{"formula": "amorphous SiO2 with 4.1 OH per nm²", "case": "band of the Si-O stretch of OH bonded to Si (mixed with the bend of OH bonded to Si; motion of the slab's own bonds; one mode per cell) at the reacting site after the step O-H* + (O)2MoCl3* → (O)3MoCl2* + HCl (earlier: MoCl5 binds at O-H and loses Cl as HCl, then the grafted group loses Cl as HCl to another O-H), 1.5 nm² cell", "xc": "rev-vdW-DF2", "remark": "not checked against measurements; one small patch, and a learned potential made the glass; the product may have lower forms", "surface-normal component of the infrared intensity per cell [km/mol]": 9.6}
{"formula": "(2×1) reconstruction of clean Si(001)", "case": "band of the antisymmetric Ge-H stretch of GeH2 bonded to two Ge (mixed with the antisymmetric Ge-H stretch of GeH2 bonded to Ge; one mode per cell) at the reacting site after the step Ge2H6(g) → Ge2H5* + H* (at the two atoms of one dimer (bare Si and bare Ge)), cell area 2.4 nm²", "xc": "PBEsol", "remark": "not checked against measurements; the product may have lower forms; rough, from few k-points", "in-plane infrared intensity I_x + I_y per cell [km/mol]": 40}